First-principles data

According to HSE06 on r2SCAN geometries, interstitial C at the C-core Lomer dislocation of edge character in SiC (silicon carbide) (space group F-43m) (Burgers vector 1/2⟨110⟩, line along ⟨110⟩, glide plane (001), core structure: 5/7 ring, one defect per 12.3 Å of line) (remark: not checked against measurements; the crystal between the cell's cores is strongly sheared) has a most stable charge state (at the core, Fermi level at mid-gap) of 1 e, a most stable charge state (in the bulk, Fermi level at mid-gap) of 1 e, a transition level above the bulk valence band (+2/+1, at the core) of 1.05 eV, a transition level above the bulk valence band (+1/0, at the core) of 1.26 eV, a transition level above the bulk valence band (0/-1, at the core) of 2.08 eV and a transition level above the bulk valence band (+2/+1, in the bulk) of 1.03 eV.